Calculated properties

Crystal & System & Method & Smallest rhodium–fluorine internuclear separation (central atom to ligand) [Å] & Maximum centre-to-ligand Rh–F distance [Å] & Smallest ∠(F–Rh–F) [°] & max. bond angle F-Rh-F [°] \\
\hline
gaseous RhF5⁻ & doublet, anion of: rhodium pentafluoride & ωB97X-D3(BJ) & 1.858 & 1.884 & 90 & 174 \\